First-principles data

PBE0-D3(BJ) predicts that gaseous NbCl3 has an EBS − ET (broken-symmetry singlet vs triplet) of 22.2 kJ/mol.
ωB97M-V//ωB97X-D3(BJ) predicts that the gas-phase dissociative electron attachment e⁻ + Al(SiCl3)Cl2 → Al(SiCl3)Cl⁻ + Cl (remark: not checked against measurements) has a reaction threshold energy from thermochemistry at 0 K of 2.16 eV.
r2SCAN+rVV10 gives a free-standing (100) film of 8 cation layers cut from rock salt (Fm-3m) MgO (2×2 cell, with 2 NH3 taken up on each face per 35 Å² cell) (remark: not checked against measurements) an avg. M–NH3 bond length (surface NH3, bound to 1 cation) of 2.32 Å, an average Bader charge of surface NH3 bonded to 1 cation of -0.03 e, a ⟨M–O⟩ bond length of 5-coordinated surface O atoms of 2.10 Å and an average q_Bader of surface O bound to 5 cations of -1.66 e.
ωB97X-D3(BJ) predicts that the transition state of the gas-phase abstraction Ru(CH3)Cp(CO)2 + H → Ru(CH2)Cp(CO)2 + H2 (doublet path) has a modulus of the imaginary frequency ω‡ of 1386 1/cm, a q_Hirshfeld (first reactant fragment) of 0.06 e and a net spin population on the first reactant fragment of 0.60.
optB88-vdW//rev-vdW-DF2 predicts that IrI2 on the Al/Ir-terminated (110) surface of IrAl (remark: the same calculation in rev-vdW-DF2 missed its lab check) has a formation energy w.r.t. Ir(s) + HI(g) + H2(g) of -2.61 eV.
HSE06 on r2SCAN geometries predicts that an O atom (neighbours Ga at 1.81 Å (which has 3 O), Ga at 1.87 Å (4 O), In at 2.25 Å (5 O); 2.86 Å from the defect) at an O vacancy (charge +1; the missing O was bonded to 2 Ga and 1 Zn; nearest metals Ga at 1.8 Å, Ga at 1.8 Å, Zn at 2.7 Å, Ga at 3.5 Å and Zn at 3.5 Å) in amorphous In-Ga-Zn-O (In:Ga:Zn = 2:3:1) (remark: a learned potential made the glass; this form is never the stable one in HSE06) has an integrated s spin density within the atom's PAW sphere of 0.003 electrons and a p-projected spin density integrated over the atomic PAW sphere of 0.064 electrons.
r2SCAN+rVV10 predicts that bis(N,N'-diisopropylacetamidinato)iron adsorbed on bare Cu(111) (coverage 0.67 per nm², intact) (remark: partly dissociated, with a bond stretched by over 18%) has a shortest Fe_ads–Cu_surf bond distance of 2.49 Å, a shortest N_ads–Cu_surf bond distance of 2.09 Å, a largest change in Fe–N bond distance upon adsorption of 1.159 Å, a largest change in C–N bond distance upon adsorption of 0.065 Å and a largest change in C–H bond distance upon adsorption of 0.013 Å.
DD-PBE0 on r2SCAN+rVV10 geometries gives perovskite SrTiO3:Ga,F (1 Ga_Ti + 1 F_O per 8 f.u.) (lowest arrangement found, stress-free, space group Pm) (remark: not checked against measurements; its symmetry isn't settled) a calculated energy gap of 3.45 eV.
r2SCAN+rVV10 predicts that the reaction O-H* + SiH3(NSi2H6) → O-SiH3* + disilazane on methyl-functionalized amorphous SiO2 (model of SiOCH) with 2.8 Si-CH3/nm² and 1.4 OH/nm² (1.45 nm² cell) (remark: one patch of a glass that a learned potential made; the slab may have a lower form) has a dTS(H–N) of the bond formed in the reaction of 1.14 Å, a dTS(Si–O) of the bond formed in the reaction of 2.25 Å, a dTS(O–H) of the bond cleaved in the reaction of 1.39 Å, a dTS(Si–N) of the bond cleaved in the reaction of 1.86 Å, a lower bound on the magnitude of the imaginary vibrational frequency at the transition state of 433 1/cm and a ZPE(TS) − ZPE(separated reactants) of -0.01 eV.
r2SCAN with HSE06 band edges predicts that interstitial Ta in alpha-Al2O3 (R-3c) (in the growth that favours it most, with chemical potentials relative to the elements of 0 eV for Ta) (remark: a lower state may be missing; the guest may have taken a host atom's site; an unsure finite-size correction; not checked against measurements) has a formation energy at the VBM for charge state +4 of -8.15 eV and a defect formation energy with EF halfway between the VBM and CBM of 8.07 eV.
HSE06 on r2SCAN geometries gives an O atom (bonded to 4 In; 3.87 Å from the defect) at interstitial H (charge +1; as a hydroxyl; nearest metals In at 2.6 Å, In at 2.7 Å, In at 2.7 Å, In at 2.8 Å and In at 3.0 Å) in In-Zn-O in the amorphous phase (In:Zn at. ratio 5:1) (remark: such values missed their lab check; a learned potential made the glass) a ¹⁷O quadrupolar coupling constant C_Q of 3.15 MHz.
r2SCAN on HSE06 geometries predicts that the complex formed by Al incorporated on the Ti sublattice and an O vacancy defect in rutile TiO2 (#136) (charge 0, spin 1/2, about C1 symmetry, nucleus: Ti with 6 O at 1.99 to 2.08 Å, with the most spin) (remark: hardly checked against measurements for such a metal; much of the isotropic part may be the PAW potential's error; the orbital term is left out, and may be large; in a test radical the isotropic part was over 25% off the all-electron value) has an isotropic hyperfine parameter a for ⁴⁷Ti of 10.7 MHz.
r2SCAN+rVV10 on rev-vdW-DF2 geometries gives an ordered monolayer of the silanetriol C8H20O3Si (O-H* + R-Si(OH)3 → O-Si(OH)2R* + H2O, R = octyl) on 4H-SiC(0001), with one OH on each top Si atom (4.07 molecules per nm², 1 per cell) (remark: not checked against measurements; on the hexagonally stacked one of this polytype's two terraces; the silanes aren't cross-linked) a reaction energy per molecule relative to the uncoated surface and gas-phase molecules (negative = favorable) of -1.04 eV.
rev-vdW-DF2 gives Mo(CO)4(ads) on hex. MoSi2(10-11) (Si-term.) a Bader charge on the adsorbate (net) of -1.31 e, a ΔΦ upon adsorption (1 adsorbate per 1.07 nm²) of 0.13 eV and an upper end of the adsorbate's harmonic vibrational spectrum of 2010 1/cm.
ωB97M-V//ωB97X-D3(BJ) predicts that gas-phase SiH(SiH3)2 fragmentation yielding SiH3SiH and SiH3 (remark: not checked against measurements) has a bond dissociation energy D_0 of 2.46 eV.
CCSD(T)//PBE0-D3(BJ) gives the gas-phase reaction Pb(OEt)4 → PbH(OEt)3 + MeCHO (remark: not checked against measurements) a reaction enthalpy at 298 K of 49.5 kJ/mol.